Crystal  Symmetry  Method  Remark  Result
Sr3Pd2Sn4 intermetallic  C2/m  r2SCAN meta-GGA  -  calculated electronic band gap E_g with SOC included 0.00 eV
Li2Ti2Ir2GaSi  P-4m2  r2SCAN meta-GGA  -  electron occupation of the 3d subshell per titanium atom 2.9; mean energy of the filled titanium 3d states measured from the Fermi level -1.71 eV; electron occupation of the 5d subshell per iridium atom 8.0; mean energy of the filled iridium 5d states measured from the Fermi level -3.02 eV; electron occupation of the 4s subshell per gallium atom 1.2; mean energy of the filled gallium 4s states measured from the Fermi level -6.97 eV
Y2Ga3 intermetallic  Cmcm  r2SCAN meta-GGA  -  g(E_F) 0.42 per eV per atom
Ba3Ca3Mo2N8 (barium calcium molybdenum nitride)  P212121  r2SCAN meta-GGA  -  enthalpy of formation -1.16 eV/atom
TlPO3  P21/c  r2SCAN+SOC  -  valence-band spin splitting 0.00 meV; valence-band spin-splitting strength α_v 0.00 eV Å; conduction-band spin splitting Δ_c 0.00 meV; CB spin-splitting coefficient α 0.00 eV Å
SrPd2Pt intermetallic  R-3m  r2SCAN meta-GGA  -  calculated E_gap 0.00 eV
Sr2Ca2Pd3 intermetallic  C2/m  r2SCAN meta-GGA  -  electron occupation of the 4d subshell per palladium atom 9.7; mean energy of the filled palladium 4d states measured from the Fermi level -2.93 eV
ZrNi2Ga3  P6/mmm  r2SCAN meta-GGA  -  calculated E_gap 0.00 eV
KSr4(BO3)3  Ama2  r2SCAN meta-GGA  -  electron effective mass for density of states calculations 0.51 m₀; effective density of states in the conduction band at 300 K 9.2e+18 cm⁻³; energy separation to the next conduction band 0.92 eV; hole effective mass m_h* 9.4 m₀; m_h* (DOS) 8.3 m₀; effective density of states for holes at T = 300 K 6e+20 cm⁻³
Fr2WOCl5  I4mm  r2SCAN+U+rVV10  -  m_e* (∥ ab) 12 m₀; electron effective mass along c 5.2 m₀
Ca3Pd2Al2 intermetallic  Pbcm  r2SCAN meta-GGA  -  bare plasma frequency ω_pl 2.24 eV; v_F,rms 3.09 ×10⁵ m/s; resistivity–mean free path product (ρλ) 34.1 ×10⁻¹⁶ Ω m²; plasma frequency along the direction where it is lowest 1.48 eV; plasma frequency along the direction where it is highest 2.97 eV; resistivity–mean free path product along the best axis 22.2 ×10⁻¹⁶ Ω m²
Cs2U3O8(TeO3)2  P-1  r2SCAN meta-GGA  -  rigidity modulus 15.9 GPa; E 39.2 GPa; transverse contraction ratio 0.23; ρ_calc 5.84 g/cm³; modulus of hydrostatic compression 17.4 GPa; A^U 5.2
Sr2AgZn3 intermetallic  Cm  r2SCAN meta-GGA  -  unscreened intraband plasma energy 3.58 eV; lowest principal unscreened plasma frequency 3.18 eV; lowest bulk plasmon energy 10.47 eV; Q_LSP (−ε′/ε″) at 633 nm 0.51; solar absorptivity of the opaque material 34 %; T_vis of a 10 nm film 28 %
Ba3AuO (barium gold oxide)  C2/m  r2SCAN+rVV10  -  Ba 5d projected DOS at the Fermi level (states/eV per Ba atom) 0.78; Au 5d projected DOS at the Fermi level (states/eV per Au atom) 0.026; O 2p projected DOS at the Fermi level (states/eV per O atom) 0.080
LaIr3Si2 (lanthanum iridium silicide)  P6/mmm  r2SCAN meta-GGA  -  density of states at the Fermi level with spin-orbit coupling 0.32 per eV per atom; cohesive energy including spin-orbit coupling 6.37 eV/atom
La2YScSe6 (lanthanum yttrium scandium selenide)  P21/c  r2SCAN+rVV10  -  m_h* (7° from c*) 0.24 m₀; hole effective mass at 7° from the a axis 1.1 m₀; hole mass along the b-axis 1.1 m₀
Na4Sc3VO8 (sodium scandium vanadium oxide)  R-3m  r2SCAN+U shifted to the HSE06 gap  -  long-wavelength refractive index 1.85; ε_inf 3.44; real refractive index (589 nm) 1.89; double refraction at long wavelengths 0.117; birefringence (λ = 589 nm) 0.127; reciprocal dispersive power 37
Ta8Zn intermetallic  I4/mmm  r2SCAN meta-GGA  -  compression modulus 192 GPa
MgP4O6Cl10  P-1  HSE06 hybrid DFT  -  calculated E_gap 5.49 eV
Tl2CuMnBr5 (thallium copper manganese bromide)  Cmc21  HSE06 hybrid DFT  -  calculated minimum vertical gap between the valence and conduction bands 3.36 eV; calculated electronic band gap E_g with SOC included 2.60 eV
Sc4BiSbSe2  P2/m  r2SCAN meta-GGA  -  unscreened intraband plasma energy 3.68 eV; lowest principal unscreened plasma frequency 3.27 eV; lowest bulk plasmon energy 16.39 eV; solar absorptivity of the opaque material 57 %; T_vis of a 10 nm film 39 %; spectral width of the hyperbolic regime 0.00 eV
Tl2AgUBr8 (thallium silver uranium bromide)  P2/m  HSE06 hybrid DFT  -  size of the largest magnetic moment inside any uranium atomic sphere 1.18 μ_B
V2RuRh3 intermetallic  P2/m  r2SCAN meta-GGA  metallic, and in good metals electrons carry most of the heat  bulk-to-shear modulus ratio 2.05; longitudinal sound velocity 6.40 km/s; sound velocity v_T (shear mode) 3.48 km/s; average elastic wave velocity v_m 3.89 km/s; Debye temperature (Θ_D) 486 K; minimum lattice thermal conductivity κ_min 1.3 W m⁻¹ K⁻¹
Li3Fe(CO3)(PO4)  P21/m  r2SCAN+U shifted to the HSE06 gap  -  long-wavelength refractive index 1.64; ε_inf 2.71; real refractive index (589 nm) 1.66; double refraction at long wavelengths 0.082; birefringence (λ = 589 nm) 0.086; reciprocal dispersive power 59